Computed values

Br2SW2 (space group Cmcm, No. 63) / r²SCAN+rVV10 / volume 23.2 Å³/atom
BF6Lu (space group Pbca, No. 61) / r2SCAN / volume 13.3 Å³/atom
Cd3I4Br2 (space group Pmmn) / r²SCAN+rVV10 / volume 33.8 Å³/atom
BeClI (space group Ima2, No. 46) / r²SCAN+rVV10 / volume 29.3 Å³/atom